Simulation summary

Within r²SCAN, the Li2PrAlO4(001) surface (space group No. 121) (remark: 4f levels left out) is found to have an E_vac − E_VBM of 4.9 eV.